Simulation summary

Compound  Space group  Theory  Result
InB2N3  P63/mcm  rev-vdW-DF2  lattice constant a 4.896 Å; lattice constant c 7.044 Å; density 4.053 g/cm³; mean distance to the nearest neighbour 1.567 Å
In3NPAs  Imm2  PBEsol  lattice constant a 4.010 Å; lattice constant b 4.014 Å; lattice constant c 16.74 Å; density 5.724 g/cm³; mean distance to the nearest neighbour 2.398 Å